First-principles data

Within r2SCAN ΔSCF on r2SCAN+rVV10 geometries, a surface Si atom (bonded to Si and 2 Ge, and to C of the adsorbate; 0.7 Å below the adsorbate-free surface's top heavy atom) beside intact adsorbed CO on (100)-oriented Si$_{0.5}$Ge$_{0.5}$ with a bare surface (tilted dimers, p(2×2) superstructure) (adsorbed at a surface density of 0.82 × 10¹⁴ per cm²) (remark: one random arrangement of the alloy) is found to have an E$_B$(Si 2p3/2) (adsorbate-free surface E$_{vac}$ = 0, calibrated to one experimental line) of 104.86 eV, a Si 2p3/2 binding energy shift relative to the substrate peak of 0.65 eV, an initial-state term of ΔE$_B$(Si 2p3/2) relative to the substrate line of 0.39 eV and a Si 2p3/2 final-state shift vs. the substrate line of 0.26 eV. A surface Si atom (bonded to 3 Si, and to C of the adsorbate; 0.2 Å above the adsorbate-free surface's top heavy atom) beside intact adsorbed aniline on bare Si(111), with adatoms and rest atoms (2×2) (coverage 0.65 per nm²) was studied in r2SCAN ΔSCF on r2SCAN+rVV10 geometries (remark: the real surface's full reconstruction is left out), where its E$_B$(Si 2p3/2) (adsorbate-free surface E$_{vac}$ = 0, calibrated to one experimental line) equals 104.45 eV, its Si 2p3/2 binding energy shift relative to the substrate peak equals 0.38 eV, its initial-state term of ΔE$_B$(Si 2p3/2) relative to the substrate line equals 0.49 eV and its Si 2p3/2 final-state shift vs. the substrate line equals -0.11 eV.